DFT results

An O atom (bonded to 1 In, 1 Ga and 1 Zn; 2.51 Å from the defect) at interstitial H (charge +1; as a hydroxyl; nearest metals Ga at 2.6 Å, In at 2.8 Å, Ga at 2.9 Å, Zn at 3.0 Å and Zn at 3.4 Å) in InGaZnO4 in a low-density amorphous state at 4.75 g/cm³ was studied in HSE06 on r²SCAN geometries (remark: such values missed their lab check; a learned potential made the glass), where its ¹⁷O QCC (C_Q) equals 3.93 MHz.